1. La4AsS3 (space group Pm-3m): r2SCAN+rVV10 distance between the nearest lanthanum and arsenic atoms 2.98 Å, distance between the nearest lanthanum and sulfur atoms 2.98 Å
2. C12H14N4 (space group P-1): r2SCAN+rVV10 distance between the nearest hydrogen and nitrogen atoms 1.03 Å, distance between the nearest carbon and hydrogen atoms 1.08 Å, distance between the nearest carbon and nitrogen atoms 1.30 Å, d_NN(C–C) 1.38 Å
3. CaPtZn4 (space group F-43m): r2SCAN d_NN(Zn–Zn) 2.52 Å, distance between the nearest platinum and zinc atoms 2.98 Å, distance between the nearest calcium and zinc atoms 2.99 Å
4. PbCdSnCl₆ (space group P4₂nm, No. 102): r2SCAN+rVV10 distance between the nearest cadmium and chlorine atoms 2.63 Å, distance between the nearest tin and chlorine atoms 2.82 Å, distance between the nearest lead and chlorine atoms 2.87 Å
5. ZnIn₂TiO₆ (space group R3, No. 146): r2SCAN distance between the nearest titanium and oxygen atoms 1.88 Å, distance between the nearest zinc and oxygen atoms 1.97 Å, distance between the nearest indium and oxygen atoms 2.11 Å
6. ScTiCo2 (space group P4/mmm): r2SCAN distance between the nearest titanium and cobalt atoms 2.57 Å, distance between the nearest scandium and cobalt atoms 2.74 Å
7. Np₂AsH₂S (space group P3̄m1, No. 164): r2SCAN distance between the nearest neptunium and hydrogen atoms 2.25 Å, distance between the nearest hydrogen and sulfur atoms 2.88 Å, distance between the nearest neptunium and arsenic atoms 2.96 Å
8. Ba₄NiZn₃ (space group Pmm2, No. 25): r2SCAN distance between the nearest nickel and zinc atoms 2.45 Å, d_NN(Zn–Zn) 2.62 Å, distance between the nearest barium and nickel atoms 3.07 Å, distance between the nearest barium and zinc atoms 3.30 Å
9. Ni₃Pa(BO₃)₄ (space group C2, No. 5): r2SCAN+U distance between the nearest boron and oxygen atoms 1.33 Å, distance between the nearest nickel and oxygen atoms 1.97 Å, distance between the nearest protactinium and oxygen atoms 2.22 Å
10. Sc₄Cr₂Si₃C₃ (space group C2/c, No. 15): r2SCAN distance between the nearest chromium and carbon atoms 2.02 Å, distance between the nearest scandium and carbon atoms 2.24 Å, d_NN(Si–Si) 2.41 Å
11. La₃AuAl₃Ge₂ (space group P6̄2m, No. 189): r2SCAN distance between the nearest gold and aluminum atoms 2.76 Å, distance between the nearest aluminum and germanium atoms 2.95 Å, distance between the nearest lanthanum and gold atoms 3.06 Å
12. LaNi₂Ga (space group Pmmn, No. 59): r2SCAN distance between the nearest nickel and gallium atoms 2.44 Å, distance between the nearest lanthanum and nickel atoms 2.82 Å
13. MnAl₂I₈ (space group C2/m, No. 12): r2SCAN+U+rVV10 distance between the nearest aluminum and iodine atoms 2.50 Å, distance between the nearest manganese and iodine atoms 2.90 Å
14. ordered Rh₂As₀.₅P₀.₅ (space group P4/mmm, No. 123): r2SCAN distance between the nearest rhodium and phosphorus atoms 2.40 Å, distance between the nearest rhodium and arsenic atoms 2.45 Å
15. LiScPdGe (space group F-43m): r2SCAN distance between the nearest lithium and germanium atoms 2.71 Å, distance between the nearest lithium and scandium atoms 2.71 Å, distance between the nearest scandium and palladium atoms 2.71 Å
16. Ba₃YTi₂O₉ (space group P3̄m1, No. 164): r2SCAN distance between the nearest titanium and oxygen atoms 1.89 Å, distance between the nearest yttrium and oxygen atoms 2.22 Å, distance between the nearest barium and oxygen atoms 2.85 Å
17. GdTa₆Cl₁₈ (space group R3̄, No. 148): r2SCAN+rVV10 distance between the nearest tantalum and chlorine atoms 2.44 Å, distance between the nearest gadolinium and chlorine atoms 2.67 Å
18. Na₂ScCrF₈ (space group Cmmm, No. 65): r2SCAN+U distance between the nearest chromium and fluorine atoms 1.87 Å, distance between the nearest scandium and fluorine atoms 1.95 Å, distance between the nearest sodium and fluorine atoms 2.21 Å
19. YMg₄ (space group I4/m, No. 87): r2SCAN d_NN(Mg–Mg) 2.94 Å, distance between the nearest yttrium and magnesium atoms 3.31 Å
20. Cs2SbBr5 (space group I4mm): r2SCAN+rVV10 distance between the nearest antimony and bromine atoms 2.53 Å, distance between the nearest cesium and bromine atoms 3.73 Å
21. Ba₂IrInN (space group P4/mmm, No. 123): r2SCAN+rVV10 distance between the nearest iridium and nitrogen atoms 1.87 Å, distance between the nearest barium and nitrogen atoms 2.97 Å, distance between the nearest barium and indium atoms 3.52 Å
22. Tl₃AgMg₂F₉ (space group C2/m, No. 12): r2SCAN distance between the nearest magnesium and fluorine atoms 1.99 Å, distance between the nearest silver and fluorine atoms 2.07 Å, distance between the nearest thallium and fluorine atoms 2.86 Å
23. Nb₁₄WAl (space group P4/mmm, No. 123): r2SCAN distance between the nearest niobium and tungsten atoms 2.81 Å, d_NN(Nb–Nb) 2.82 Å, distance between the nearest niobium and aluminum atoms 2.87 Å
24. Zn₃MnCr₈Te₁₆ (space group R3m, No. 160): r2SCAN+rVV10 distance between the nearest zinc and tellurium atoms 2.64 Å, distance between the nearest manganese and tellurium atoms 2.67 Å, distance between the nearest chromium and tellurium atoms 2.74 Å
25. GdMoB₄ (space group Pbam, No. 55): r2SCAN d_NN(B–B) 1.76 Å, distance between the nearest molybdenum and boron atoms 2.37 Å, distance between the nearest gadolinium and boron atoms 2.69 Å
26. FeCu (space group Cmme, No. 67): r2SCAN d_NN(Cu–Cu) 2.48 Å, d_NN(Fe–Fe) 2.48 Å
27. YWO₄Cl (space group C2/m, No. 12): r2SCAN distance between the nearest tungsten and oxygen atoms 1.76 Å, distance between the nearest yttrium and oxygen atoms 2.28 Å, distance between the nearest yttrium and chlorine atoms 2.72 Å
28. AgZnGa₃ (space group Cmcm, No. 63): r2SCAN distance between the nearest zinc and gallium atoms 2.60 Å, distance between the nearest silver and gallium atoms 2.74 Å
29. Tl₂Mn₂NpSe₄ (space group C2/m, No. 12): r2SCAN+rVV10 distance between the nearest manganese and selenium atoms 2.50 Å, distance between the nearest neptunium and selenium atoms 2.92 Å, distance between the nearest thallium and selenium atoms 3.30 Å
30. Nd₂Ni₂In (space group P4/mbm, No. 127): r2SCAN d_NN(Ni–Ni) 2.45 Å, distance between the nearest neodymium and nickel atoms 2.90 Å, distance between the nearest nickel and indium atoms 3.01 Å
31. Y₂NiAuAl₄ (space group Amm2, No. 38): r2SCAN distance between the nearest nickel and aluminum atoms 2.46 Å, distance between the nearest gold and aluminum atoms 2.60 Å, distance between the nearest yttrium and nickel atoms 2.83 Å, distance between the nearest yttrium and gold atoms 2.90 Å
32. RuIrGaGe (space group F4̄3m, No. 216): r2SCAN distance between the nearest iridium and gallium atoms 2.61 Å, distance between the nearest ruthenium and gallium atoms 2.61 Å, distance between the nearest ruthenium and germanium atoms 2.61 Å